First-principles data

KMg2Hg2 (I4/mmm) was studied in DFT (PBE), where its enthalpy of formation equals -0.18 eV atom⁻¹.
Li4Mg2CS2 (P-3m1) was studied in r²SCAN+rVV10, where its enthalpy of formation equals -0.90 eV atom⁻¹.
Within DFT (r2SCAN), KBeB3N4 (P1) is found to have an enthalpy of formation of -1.24 eV atom⁻¹.
Within r²SCAN+rVV10, LiTlI2 (I4/mcm) is found to have an enthalpy of formation of -1.04 eV atom⁻¹.